| crystal | symmetry | functional | remark | energy of mixing from CdSe and HgSe in the F-43m structure [meV/atom] |
|---|---|---|---|---|
| CdHgSe2 | P-4m2 | LDA | doubtful: it includes the strain energy of another functional's geometry | 3.897 |